DFT results

A random alloy of Sr2.25Ca0.75SiO (space group Pnma) was studied in r²SCAN+rVV10, where its average nearest-neighbor distance d(Sr–O) equals 2.53 Å and its average nearest-neighbor distance d(Ca–O) equals 2.40 Å.
Within r2SCAN, a chemically disordered alloy of Ga1.875Sb0.125O3 (space group #12) is found to have an average nearest-neighbor distance d(Ga–O) of 1.95 Å and an average nearest-neighbor distance d(Sb–O) of 2.16 Å.
Within r2SCAN, a chemically disordered alloy of Nb0.5Ta0.5As (space group #109) is found to have an average nearest-neighbor distance d(Nb–As) of 2.62 Å and an average nearest-neighbor distance d(Ta–As) of 2.62 Å.
Within r²SCAN+U, a random alloy of Ca0.4Sr0.6Ni4O8 (space group R-3m) is found to have an average nearest-neighbor distance d(Ca–O) of 2.40 Å and an average nearest-neighbor distance d(Sr–O) of 2.49 Å.
A chemically disordered alloy of Co0.25Mg0.75F2 (space group #136) was studied in r²SCAN+U, where its average nearest-neighbor distance d(Co–F) equals 2.04 Å and its average nearest-neighbor distance d(Mg–F) equals 1.99 Å.
A chemically disordered alloy of Ta3B1.5Ga0.5 (space group #127) was studied in r2SCAN, where its mean separation between nearest-neighbor boron atoms equals 1.97 Å, its average nearest-neighbor distance d(B–Ga) equals 2.16 Å and its mean separation between nearest-neighbor gallium atoms equals 2.29 Å.
A chemically disordered alloy of Fe0.75Cu2.25Sn (space group #194) was studied in r2SCAN, where its mean separation between nearest-neighbor iron atoms equals 2.59 Å, its average nearest-neighbor distance d(Fe–Cu) equals 2.72 Å, its average nearest-neighbor distance d(Fe–Sn) equals 2.76 Å, its mean separation between nearest-neighbor copper atoms equals 2.68 Å and its average nearest-neighbor distance d(Cu–Sn) equals 2.75 Å.
Within r²SCAN+rVV10, a chemically disordered alloy of Cd0.938Ti0.062S (space group #186) is found to have an average nearest-neighbor distance d(Cd–S) of 2.54 Å and an average nearest-neighbor distance d(Ti–S) of 2.46 Å.
A chemically disordered alloy of Ca4BiSbO (space group #139) was studied in r²SCAN+rVV10, where its average nearest-neighbor distance d(Ca–Bi) equals 3.31 Å and its average nearest-neighbor distance d(Ca–Sb) equals 3.28 Å.
Within r2SCAN, a random alloy of Cu2ZnSn0.5Ge0.5S4 (space group I-4) is found to have an average nearest-neighbor distance d(Sn–S) of 2.43 Å and an average nearest-neighbor distance d(Ge–S) of 2.26 Å.
A chemically disordered alloy of Ba0.9Ca0.1MoO4 (space group #88) was studied in r2SCAN, where its average nearest-neighbor distance d(Ba–O) equals 2.76 Å and its average nearest-neighbor distance d(Ca–O) equals 2.57 Å.
A chemically disordered alloy of Zr0.95Sn0.05O2 (space group #14) was studied in r2SCAN, where its average nearest-neighbor distance d(Zr–O) equals 2.16 Å and its average nearest-neighbor distance d(Sn–O) equals 2.15 Å.
A random alloy of BaFe0.5Ir1.5P2 (space group I4/mmm) was studied in r2SCAN, where its average nearest-neighbor distance d(Fe–P) equals 2.24 Å and its average nearest-neighbor distance d(Ir–P) equals 2.34 Å.
Within r2SCAN, a random alloy of Zr5Ag0.5Al0.5Sb3 (space group P63/mcm) is found to have an average nearest-neighbor distance d(Zr–Ag) of 2.83 Å, an average nearest-neighbor distance d(Zr–Al) of 2.78 Å, a mean separation between nearest-neighbor silver atoms of 2.99 Å, an average nearest-neighbor distance d(Ag–Al) of 2.91 Å and a mean separation between nearest-neighbor aluminum atoms of 2.95 Å.
A chemically disordered alloy of Gd0.667Y2.333GaO6 (space group #36) was studied in r2SCAN, where its average nearest-neighbor distance d(Gd–O) equals 2.38 Å and its average nearest-neighbor distance d(Y–O) equals 2.36 Å.
A chemically disordered alloy of Al0.933Mn0.067Sb (space group #216) was studied in r²SCAN+rVV10, where its average nearest-neighbor distance d(Al–Sb) equals 2.67 Å and its average nearest-neighbor distance d(Mn–Sb) equals 2.68 Å.
Within r²SCAN+rVV10, a chemically disordered alloy of Ba4GeAs3P (space group #218) is found to have an average nearest-neighbor distance d(Ge–As) of 2.48 Å and an average nearest-neighbor distance d(Ge–P) of 2.37 Å.
Within r²SCAN+rVV10, a chemically disordered alloy of Cd0.104Zn0.896S (space group #186) is found to have an average nearest-neighbor distance d(Cd–S) of 2.50 Å and an average nearest-neighbor distance d(Zn–S) of 2.33 Å.
A chemically disordered alloy of Hg0.743Cd0.257Te (space group #216) was studied in r²SCAN+rVV10, where its average nearest-neighbor distance d(Hg–Te) equals 2.83 Å and its average nearest-neighbor distance d(Cd–Te) equals 2.82 Å.
A chemically disordered alloy of CaNi1.5Co0.5Ge2 (space group #139) was studied in r2SCAN, where its average nearest-neighbor distance d(Ni–Ge) equals 2.35 Å and its average nearest-neighbor distance d(Co–Ge) equals 2.33 Å.
Within r2SCAN, a random alloy of GdTa0.5Nb0.5O4 (space group C2/c) is found to have an average nearest-neighbor distance d(Ta–O) of 1.90 Å and an average nearest-neighbor distance d(Nb–O) of 1.89 Å.
Within r2SCAN, a chemically disordered alloy of Ag0.75Hf0.25 (space group #194) is found to have a mean separation between nearest-neighbor silver atoms of 2.95 Å, an average nearest-neighbor distance d(Ag–Hf) of 2.97 Å and a mean separation between nearest-neighbor hafnium atoms of 3.02 Å.
A chemically disordered alloy of Cu2Cd0.5Zn0.5GeS4 (space group #31) was studied in r2SCAN, where its average nearest-neighbor distance d(Cd–S) equals 2.54 Å and its average nearest-neighbor distance d(Zn–S) equals 2.36 Å.
A random alloy of ZrGe0.5Si0.5 (space group Pnma) was studied in r2SCAN, where its average nearest-neighbor distance d(Zr–Ge) equals 2.82 Å, its average nearest-neighbor distance d(Zr–Si) equals 2.80 Å, its mean separation between nearest-neighbor germanium atoms equals 2.61 Å, its average nearest-neighbor distance d(Ge–Si) equals 2.55 Å and its mean separation between nearest-neighbor silicon atoms equals 2.49 Å.